DFT results

Formula  Space group  System  Theory  Remark  Electronic DOS in a window of about ±0.4 eV centered on the Fermi energy [states/eV per atom]
monoclinic HfTa4C5 (tetratantalum hafnium pentacarbide)  C2/m, No. 12  neutral N_i center, 30 atoms per supercell  DFT (PBE)  -  0.265
Ge  I41/amd  neutral Ge vacancy, under +1% of biaxial strain in the (001) plane, 32-atom cell  GFN1-xTB (tight binding)  -  0.294
BaSr  Pm-3m  -  DFT (r2SCAN)  -  1.467
rhombohedral Ga13Ge2  R-3m, No. 166  Cl_Ga center (next to 2 Ge), substituted fraction x = 1/26  DFT (r2SCAN)  doubtful  0.255
trigonal Ti4AlCN2  P3m1, No. 156  Mn_Ti center (site 6 of 8), 4.17% Mn-doped  DFT (PBEsol)  doubtful  0.407
La3Al11  C2/m  neutral Al vacancy (10-fold site), 28-atom cell  DFT (PBE)  -  0.370
theta-Al2Cu  I4/mcm  neutral Cu vacancy, 24-atom cell  DFT (PBE)  -  0.373
cubic Au5Cd8  I-43m, No. 217  neutral Au_i center, 26 atoms per supercell  r²SCAN+D3(BJ)  doubtful  0.205
A15 Mo3Ir  -  Pt_Ir center, 25% Pt-doped  DFT (r2SCAN)  -  1.040
tetragonal HfTi2N3  I4/mmm, No. 139  neutral Ti_Hf center, 30 atoms per supercell  rSCAN  -  0.394
211 MAX phase Nb2AlC  -  Si_Al center, (0001) biaxial strain ε_∥ = -0.75% (ordered-cell indexing), 1 of 8 sublattice sites  DFT (PBE)  -  0.368
hexagonal TaC (tantalum monocarbide)  P63mc, No. 186  neutral Vac_Ta center (site 1 of 2), 32 atoms per supercell  DFT (r2SCAN)  -  0.347
orthorhombic TiTaAl6  Cmmm, No. 65  Nb_Ta center, substituted fraction x = 1/4  DFT (r2SCAN)  -  0.294
monoclinic WMo2  C2/m, No. 12  Pb_Mo center (next to 4 Mo and 4 W), 25% Pb-doped  MS2  -  0.599
orthorhombic Pd2SiGe  Pmc21, No. 26  -  AM05  -  0.265
rhombohedral CuGaTe2 (copper gallium telluride)  R3m, No. 160  -  DFT (PBEsol)  doubtful: the average over energy may be far from the value at the Fermi level itself, and can even change the other way  0.201
orthorhombic NiBiP  Pca21, No. 29  -  AM05  -  0.465
rhombohedral TiNbRu4Al2  R-3m, No. 166  -  r²SCAN+D3(BJ)+SOC  doubtful  0.453
orthorhombic WMoTe4  Pmn21, No. 31  -  optB88-vdW  -  0.323
trigonal TaWMo2N4  P3m1, No. 156  B_N center (next to 3 Mo and 3 W), 6.25% B-doped  DFT (PBEsol)  -  0.331
monoclinic W4S3Te5  Pm, No. 6  -  r²SCAN+rVV10  -  0.232
tetragonal Ni6GeSi  P4/mmm, No. 123  Al_Ni center (next to 8 Ni and 4 Si), 8.33% Al-doped  DFT (PBE)  -  0.583
orthorhombic TiNbGe4  F222, No. 22  -  DFT (PBEsol)  -  0.345
hexagonal TiCoSi  P-62m, No. 189  -  DFT (PBE)  -  0.734